First-principles data

At the r2SCAN+rVV10 level, nasonite (Pb6Ca4Si6O21Cl2) shows a bulk modulus B of 59 GPa.
According to r2SCANh, Ti4Hg3CaO12 (R3, No. 146) has a static relative permittivity of 174.
At the r²SCAN level, the (10-1) ZnSi2PN5 surface (P2_1, No. 4) shows a valence band maximum below the vacuum level of 5.9 eV.
According to r²SCAN, CaBaSi4 (I-4m2, No. 119) has a cell volume per atom of 23 Å3/atom.
According to r²SCAN, Hf2CS MAX phase has a formation energy per atom of -1.5 eV/atom.
According to Meep, on r2SCAN, GaMgY (P6_3/mmc, No. 194) (gap: HSE06, wavelength: 365, period: 100, width: 30, height: 180) has a 365 nm extinction ratio as a wire-grid polarizer of 40.4 dB and a wire grid polarizer transmission (365 nm) of 60 %.
According to perturbation theory (r2SCAN), Sn3SeS2 (Pnma, No. 62) (temperature: 900, bands: hse06, carriers: electrons, doping: 19) has a high-frequency dielectric constant used as input to AMSET of 13.3.
At the r²SCAN level, InLiS2 (Fd-3m, No. 227) shows a bulk modulus B of 57 GPa.